When orthorhombic B1 Y1 (space group No. 63) is calculated with DFT-PBEsol, the average volume per atom is 17.8 Å³/atom. We ran HSEsol on a rhombohedral C4 Hf2 Nb1 Ti1(11-20) slab (space group No. 160) (6.4 Å film) and found that its workfunction is 3.34 eV. When Sb substituting for Si in Cu2CdSiSe2Te2 (space group C2) (1 in 5) is calculated with DFT-PBEsol (remark: doubtful), the calculated largest gap near EF is 0.390 eV. We ran DFT-PBEsol on GeSnO4 (space group P21/c) and found that its formation energy from the elements is -1.73 eV atom⁻¹. We ran hybrid DFT (HSE06) on a neutral Sb interstitial in trigonal Ba1 Mo1 O6 Sb1 (space group No. 149) (27-atom cell) and found that its density of states N(E) averaged over approximately EF ± 0.4 eV is 0.007 states/eV per atom. We ran DFT-PBEsol on a neutral Zn-on-Ir antisite in ZnIrF6 (space group R-3) (32-atom cell, from the pure elements) and found that its formation energy E_f is -1.75 eV. We ran r2SCAN+SOC on a neutral vacancy on the Cu sublattice (site 4 of 5) in orthorhombic Cu11 Ni1 Pt4 (space group No. 69) (32-atom cell) and found that its density of states N(E) averaged over approximately EF ± 0.4 eV is 0.649 states/eV per atom. When the (11-20) surface of NaGeP (space group P63mc) (10.9 Å film) is calculated with hybrid DFT (HSE06), the calculated band gap is 0.98 eV. We ran vdW-DF on a neutral vacancy on the Ag sublattice (site 3 of 5) in tetragonal Ag12 In1 Sn3 (space group No. 123) (32-atom cell, from the pure elements) (remark: doubtful: it includes the strain energy of another functional's geometry) and found that its formation energy E_f is 0.17 eV. When L12 titanium trialuminide (space group No. 221) is calculated with PBEsol+DMFT, the highest long-lived on-site d-electron moment in the paramagnetic (PM) phase is 0.175 Bohr magnetons and the maximum equal-time d-shell moment is 1.655 Bohr magnetons. When tetragonal As2 Bi1 Ga4 P1 (space group No. 115) is calculated with GFN1-xTB (tight binding), the average volume per atom is 26.6 Å³/atom. When a hexagonal Si1 Sr1 Zn1(11-20) slab (space group No. 194) (6.4 Å film) is calculated with DFT (LDA) (remark: doubtful: it includes the strain energy of another functional's geometry), the γ_surf is 1.26 J m-2. We ran hybrid DFT (HSE06) on a tetragonal Ag4 Sc5 Zn1(110) slab (space group No. 123) (4.8 Å film) and found that its density of states N(E) averaged over approximately EF ± 0.2 eV is 0.849 states/eV per atom. We ran DFT-PBEsol on orthorhombic As1 Au1 K1 Rb1 (space group No. 40) and found that its incompressibility is 21 GPa. We ran PBEsol+U on Ti substituting for vanadium in kagome-staircase nickel orthovanadate (1 in 4) and found that its total magnetic moment per cell is 11 Bohr magnetons and its highest spin moment of any atom is 1.768 Bohr magnetons. When the (11-20) surface of ZrNbAlC (space group P-6m2) (6.3 Å film) is calculated with hybrid DFT (HSE06), the density of states N(E) averaged over approximately EF ± 0.2 eV is 0.467 states/eV per atom. We ran OFR2 on orthorhombic Mo1 S6 Se2 Ta3 (space group No. 44) and found that its density of states N(E) averaged over approximately EF ± 0.4 eV is 0.528 states/eV per atom. When a L12 Pt3In(111) slab (4.6 Å film) is calculated with DFT (r2SCAN) (remark: doubtful), the density of states N(E) averaged over approximately EF ± 0.2 eV is 0.969 states/eV per atom. When orthorhombic Ag1 Al4 Cu3 Ti4 (space group No. 38) is calculated with DFT-PBEsol, the density of states N(E) averaged over approximately EF ± 0.4 eV is 0.833 states/eV per atom, the spin polarisation near the Fermi level is -4.50 % and the highest spin moment of any atom is 0.894 Bohr magnetons. We ran DFT (r2SCAN) on tetragonal As1 Cu1 O1 Pd1 (space group No. 129) and found that its average volume per atom is 16.5 Å³/atom. When a tetragonal Fe1 Ga1 Nb1 Ni1(100) slab (space group No. 119) (7.7 Å film) is calculated with DFT-PBEsol, the workfunction is 4.35 eV. When triclinic Hf1 S5 Te1 Zr2 (space group No. 1) is calculated with HSE06+D3 (remark: doubtful), the effective mass of electrons is 0.60 m_0. When Sc5P4Se (space group I4/m) is calculated with DFT (r2SCAN), the average volume per atom is 19.1 Å³/atom. We ran DFT (r2SCAN) on a neutral vacancy on the Au sublattice in tetragonal As2 Au1 Ge1 (space group No. 122) (32-atom cell) and found that its mean outward relaxation of the nearest neighbours around the defect is -0.226 angstrom and its greatest distance moved by any host atom is 0.235 angstrom. We ran HSE06+D3 on a freestanding sheet of triclinic Re1 Se1 Te1 (space group No. 2) (2 layers) and found that its cleaving energy is 0.33 J m-2. When a tetragonal I5 In4 Rb1(110) slab (space group No. 87) (7.7 Å film) is calculated with rVV10, the ionization energy is 5.32 eV. When monoclinic Cu1 Ni1 (space group No. 12) is calculated with WC, the magnetic moment is 0.09 Bohr magnetons per atom. When monoclinic Al1 Ga2 In1 Se6 (space group No. 15) is calculated with DFT-PBEsol (remark: doubtful: a label or description may not fit the structure that was computed), the average volume per atom is 23.6 Å³/atom. We ran optB86b-vdW on a thin film exposing the (110) face of Al1 Co2 Ga1 (about 8 Å thick) and found that its workfunction is 5.02 eV. When tetragonal Br4 Cs2 Yb1 (space group No. 139) is calculated with DFT (r2SCAN), the incompressibility is 18 GPa. We ran DFT (LDA) on Au substituting for Zn in hexagonal Ir1 Sr1 Zn2 (space group No. 194) (1 in 16) (remark: doubtful: it includes the strain energy of another functional's geometry) and found that its energy of substitution is 0.18 eV. We ran DFT-PBEsol on tetragonal Cd1 In8 (space group No. 139) and found that its lattice parameter a is 9.921 angstrom, its unit-cell edge length c is 4.526 angstrom, its density ρ is 7.686 g/cm^3, its ⟨dNN⟩ is 3.229 angstrom and its average distance d_avg from In to the 12 nearest atoms is 3.276 angstrom.